1. ordered Al0.5Ga0.5N (P-3m1, No. 164): MN15 computed band gap E_g 5.32 eV